We ran DFT (PBEsol) on a sheet of Ge2CrWTe6 (remark: doubtful: the cell and its end members may not have kept one structure) and found that its ΔE_mix vs. isostructural 2D GeCrTe3 and 2D GeWTe3 is 14.95 meV per atom.